Calculated properties

With r2SCAN+rVV10, we obtain for a C atom (in C4H13N2Si; bonded to 3 H and N; C-N 1.45 Å; one of 2 alike) of the adsorbed product of the step O-H* + SiH(NMe2)3 → O-SiH(NMe2)2* + HNMe2 on chlorinated α-Al2O3(0001), with 5.1 terminal Cl and 5.1 bridging OH per nm² (coverage 0.73 × 10¹⁴ cm⁻²) (remark: the product may have lower forms) a r(C-H) of 1.09 angstrom and a z coordinate relative to the highest non-hydrogen atom of the slab without adsorbate of 1.1 angstrom.